compound & case & theory & remark & ¹H isotropic hyperfine coupling constant [MHz] & principal ¹H hyperfine coupling constant of least magnitude [MHz] & principal value of A(¹H) with the second-largest magnitude [MHz] & strongest principal hyperfine coupling to the hydrogen-1 nucleus [MHz] \\
\hline
amorphous In-Ga-Zn oxide (In:Ga:Zn = 3:1:2) & H atom (neighbours Ga at 1.67 Å (which has 3 O), In at 2.09 Å (4 O), In at 2.43 Å (5 O); nearest O at 2.52 and 2.60 Å) at an O vacancy holding one H (charge 0; as H on metal; the missing O was bonded to 3 In and 1 Ga; nearest metals In at 2.0 Å, Ga at 2.1 Å, In at 2.2 Å, In at 2.3 Å and Zn at 3.2 Å) & LAK on r2SCAN geometries & not checked against measurements; a learned potential made the glass; it may ionize in a larger cell; this form is never the stable one in HSE06 & 92 & 86.0 & 88.0 & 101 \\
low-density amorphous structure of InGaZnO4 at 5.24 grams per cubic centimetre & H atom (neighbours In at 2.29 Å (which has 5 O); nearest O at 2.36 and 2.42 Å) with the most spin in its sphere at interstitial H (charge 0; as H on metal; nearest metals In at 2.3 Å, Ga at 3.1 Å, In at 3.1 Å, Zn at 3.2 Å and In at 3.2 Å) & DFT-r2SCAN & a learned potential made the glass; this form is never the stable one in HSE06 & 1225 & 1221 & 1225 & 1229 \\
amorphous indium-gallium oxide (1:5 In:Ga) & H atom (neighbours Ga at 1.68 Å (which has 4 O), In at 2.00 Å (5 O); nearest O at 2.52 and 2.54 Å; H at 2.20 Å) at an O vacancy holding two H (charge +1; as two H on metals; the missing O was bonded to 1 In and 3 Ga; nearest metals Ga at 2.1 Å, Ga at 2.3 Å, In at 2.3 Å, Ga at 2.9 Å and In at 3.6 Å) & LAK on r2SCAN geometries & a learned potential made the glass; the structure isn't a minimum in HSE06; this form is never the stable one in HSE06 & 73.6 & 68.7 & 71.4 & 80.8 \\
amorphous In-Ga-Zn-O (In:Ga:Zn = 5:1:3) & H atom (neighbours Zn at 1.69 Å (which has 4 O), In at 2.20 Å (5 O); nearest O at 2.42 and 2.42 Å) with the most spin in its sphere at interstitial H (charge 0; as H on metal; nearest metals Zn at 1.7 Å, In at 2.2 Å, Zn at 2.6 Å, Ga at 3.0 Å and Ga at 3.2 Å) & LAK on r2SCAN geometries & a learned potential made the glass; the structure isn't a minimum in HSE06; this form is never the stable one in HSE06 & 850 & 847 & 850 & 855 \\
amorphous indium-zinc oxide (1:2 In:Zn) & H atom (neighbours Zn at 1.69 Å (which has 4 O), Zn at 1.80 Å (4 O); nearest O at 2.32 and 2.52 Å) at interstitial H (charge 0; as H on metal; nearest metals Zn at 1.7 Å, Zn at 1.8 Å, Zn at 2.9 Å, In at 3.1 Å and Zn at 3.2 Å) & LAK on r2SCAN geometries & a learned potential made the glass; this form is never the stable one in HSE06 & 490 & 489 & 490 & 492 \\
amorphous In-Ga-Zn-O (In:Ga:Zn = 1:4:1) & H atom (neighbours Ga at 1.57 Å (which has 4 O); nearest O at 2.47 and 2.63 Å) at an O vacancy holding one H (charge 0; as H on metal; the missing O was bonded to 2 Ga; nearest metals Ga at 1.8 Å, Ga at 2.5 Å, Zn at 2.7 Å, Ga at 2.8 Å and Zn at 3.0 Å) & HSE06 on r2SCAN geometries & not checked against measurements; a learned potential made the glass; this form is never the stable one in HSE06 & 6.4 & 4.8 & 5.0 & 9.3 \\
amorphous gallium-zinc oxide (2:1 Ga:Zn) & H atom (neighbours Zn at 1.68 Å (which has 3 O); nearest O at 2.55 and 2.87 Å) with the most spin in its sphere at interstitial H (charge 0; as H on metal; nearest metals Zn at 1.7 Å, Zn at 2.8 Å, Ga at 3.2 Å, Ga at 3.3 Å and Ga at 3.4 Å) & HSE06 on r2SCAN geometries & a learned potential made the glass; this form is never the stable one in HSE06 & 1041 & 1038 & 1041 & 1043 \\
amorphous In-Ga-Zn-O (In:Ga:Zn = 1:2:1) & H atom (no metal; nearest O at 2.42 and 2.93 Å; H at 0.748 Å) at an O vacancy holding two H (charge +1; as H2; the missing O was bonded to 1 In, 1 Ga and 1 Zn; nearest metals Ga at 2.0 Å, Zn at 2.0 Å, In at 2.9 Å, Ga at 3.1 Å and Ga at 3.2 Å) & HSE06 on r2SCAN geometries & not checked against measurements; a learned potential made the glass; this form is never the stable one in HSE06 & 3.3 & 0.1 & -2.7 & 12.5 \\
amorphous In-Ga-Zn-O (In:Ga:Zn = 1:1:2) & H atom (neighbours Zn at 1.69 Å (which has 3 O), Zn at 1.75 Å (4 O); nearest O at 2.53 and 2.77 Å) at an O vacancy holding two H (charge +1; as two H on metals; the missing O was bonded to 1 In and 3 Zn; nearest metals Zn at 1.8 Å, Zn at 2.1 Å, In at 2.1 Å, Zn at 2.6 Å and Zn at 3.5 Å) & LAK on r2SCAN geometries & a learned potential made the glass; this form is never the stable one in HSE06 & 350 & 349 & 349 & 354 \\
amorphous In-Ga-Zn-O (In:Ga:Zn = 1:3:6) & H atom (neighbours Zn at 1.76 Å (which has 3 O), Zn at 1.80 Å (4 O); nearest O at 2.22 and 2.30 Å) with the most spin in its sphere at interstitial H (charge 0; as H on metal; nearest metals Zn at 1.8 Å, Zn at 1.8 Å, Ga at 2.4 Å, Ga at 2.7 Å and Zn at 3.0 Å) & HSE06 on r2SCAN geometries & a learned potential made the glass; the structure isn't a minimum in HSE06; this form is never the stable one in HSE06 & 946 & 945 & 946 & 948 \\
amorphous In-Ga-Zn oxide (In:Ga:Zn = 3:2:1) & H atom (neighbours Ga at 1.76 Å (which has 2 O), In at 2.00 Å (5 O), In at 2.35 Å (5 O); nearest O at 2.55 and 2.72 Å) at an O vacancy holding one H (charge 0; as H on metal; the missing O was bonded to 2 In and 1 Ga; nearest metals Ga at 1.9 Å, In at 2.0 Å, In at 2.3 Å, Ga at 3.3 Å and Zn at 3.4 Å) & DFT-r2SCAN & not checked against measurements; a learned potential made the glass; it may ionize in a larger cell; this form is never the stable one in HSE06 & 85.4 & 80.3 & 81.1 & 94.8 \\
amorphous gallium-zinc oxide (1:5 Ga:Zn) & H atom (neighbours Ga at 1.57 Å (which has 3 O); nearest O at 2.62 and 2.78 Å) at an O vacancy holding one H (charge 0; as H on metal; the missing O was bonded to 1 Ga and 2 Zn; nearest metals Ga at 1.6 Å, Zn at 2.1 Å, Zn at 2.9 Å, Zn at 3.1 Å and Zn at 3.5 Å) & HSE06 on r2SCAN geometries & not checked against measurements; a learned potential made the glass; this form is never the stable one in HSE06 & 17.3 & 14.5 & 15.4 & 21.9 \\